{"compound": "rhombohedral RuCo3Ni3", "space_group": "R3m", "system": "(11-20) facet, 5.0 Å thick film", "method": "PBEsol", "work function [eV]": 4.56}
{"compound": "Cd4AlGa3Bi4Te4", "space_group": "R3m", "method": "SevenNet-0 (machine-learned potential)", "volume per atom [Å^3/atom]": 35.3}
{"compound": "monoclinic CaScCuSe3", "space_group": "P2_1/m", "system": "(010) facet, 7.7 Å thick film", "method": "HISS", "computed smallest valence-to-conduction band gap at the same k-point [eV]": 2.817}
{"compound": "MoAl12", "space_group": "Im-3", "system": "Ni substituting for Al, 8.33% Ni", "method": "rVV10", "electronic DOS in a window of about ±0.4 eV centered on the Fermi energy [states/eV per atom]": 0.512}